Nb2C (P-3m1): calculated and measured properties

Density. Calculations give 7.93 g/cm³ with GGA-PBEsol, 7.79 g/cm³ with r2SCAN+D4, 7.8 g/cm³ with r2SCAN+rVV10, 7.754 g/cm³ with r²SCAN, 7.81 g/cm³ with rev-vdW-DF2 and 7.739 g/cm³ with GGA-PBE. Experiment gives 7.85 g/cm³ (Mo2C type, x-ray).

Lattice constant a. Calculations give 3.134 Å with GGA-PBE, 3.133 Å with r²SCAN and 3.108 Å with GGA-PBEsol. In the lab it is 3.128 Å (Mo2C type, pseudohexagonal) and 3.122 Å (Mo2C type).

Lattice constant c. Calculations give 4.982 Å with r²SCAN, 4.947 Å with GGA-PBEsol and 4.986 Å with GGA-PBE. In the lab it is 4.974 Å (Mo2C type, pseudohexagonal) and 4.964 Å (Mo2C type).